Co_W at the (112)[1-10] symmetric tilt grain boundary in C11b WSi2, 0.82 nm² per solute atom / RPBE (remark: not checked against measurements) / minimum segregation energy over all sites, relative to a substitutional site in bulk WSi2 (negative if bound): -0.56 eV